According to r²SCAN, SiGa (#216) (remark: doubtful: it includes the strain energy of another functional's geometry) has a formation energy from the elements of 0.37 eV per atom.
According to PET-OMat-S (machine-learned potential), Ti3C2F (#115) has a polycrystalline shear modulus in the Voigt-Reuss-Hill approximation of 50.43 GPa, an E_Hill of 135.1 GPa, an elastic stiffness c11 of 360.8 GPa, an elastic stiffness c12 of 37.65 GPa, an elastic stiffness c13 of 78.83 GPa and an elastic stiffness c33 of 186.2 GPa.
According to HSE06@PBE, ZnSnO3 (R32) (+2% biaxial strain in the (0001) plane) has a calculated bandgap energy of 2.83 eV. Experimentally, ZnSnO3 (phase not stated) has a band gap of 3.5 eV (1e+20 carriers per cm³).
At the WC level, NaNbO3 (#99) (remark: doubtful: it includes the strain energy of another functional's geometry) shows a formation energy from the elements of -2.53 eV per atom. As measured, NaNbO3 (Pbcm) has a formation enthalpy of -1315.9 kJ/mol (298 K).
At the RPBE level, HfNiSi (F-43m) (+1.5% uniaxial strain along [001]) shows an elastic strain energy of 2.313 meV/atom and a tension-positive uniaxial stress of 2.914 GPa.
At the rev-vdW-DF2 level, rock-salt ScN (Fm-3m) shows a density of states within about 0.2 eV of the Fermi energy of 0.024 states/eV per atom.
At the GGA-PBE level, a two-dimensional crystal of Al5Ga3Te4Se4 (in-plane strain: +0.8%, biaxial) shows a calculated bandgap energy of 1.34 eV.
According to PET-OMAD-S (machine-learned potential), ordered In0.5Ga0.5Se (#123) (+1.5% (001) biaxial strain) has a min. optical phonon freq. at Γ (imag. as negative) of 36.83 cm^-1.